PBEsol gives MoN2 (space group P-6m2) (remark: without LO-TO splitting) a highest zone-center phonon of 1095 cm-1.
WC+SOC gives CaRu2Sb2 (space group I4/mmm) (at the lattice parameters of LaRu2Sb2) a density of states within about 0.2 eV of the Fermi level of 0.361 states/eV per atom.
PET-OMat-S (machine-learned potential) gives Y2CoRu3P4 (space group C222) (+1% (001) biaxial strain) a lowest optical phonon at the zone centre (negative if imaginary) of 88.36 cm⁻¹.
PET-MAD-S 1.6 (machine-learned potential) gives Hf3LiAl2 (space group P4/mmm) (remark: without LO-TO splitting) a highest zone-center phonon of 418 cm-1.
r2SCAN+SOC predicts that Al3P2Sb (space group P-4m2) has a volume of 23.2 Å³/atom.
r²SCAN gives Nb2TiMo3 (space group Cmm2) a resistivity at 300 K of 28.3 μΩ cm.
MACE-MPA-0 (machine-learned potential) gives LaAg2GaS4 (space group I-4) a formation energy of -0.85 eV/atom.
MACE-MPA-0 (machine-learned potential) predicts that Ag2HgSiS4 (space group Pmn2_1) has a formation energy of -0.35 eV/atom.
PBEsol gives BaBiO2Br (space group I4mm) a volume of 22.0 Å³/atom.
HSE06 gives ZnZrO3 (space group R-3) a computed smallest direct gap of 5.698 eV.
MACE-MPA-0 (machine-learned potential) gives LaSrMg4 (space group F-43m) a longitudinal speed of sound in a polycrystal of 4.200 km/s, a transverse speed of sound in a polycrystal of 2.503 km/s and an elastic Debye temperature of 266.2 K.
PBEsol gives NH4At (space group Imm2) a hole mass (harmonic mean over directions) of 0.989 m_e.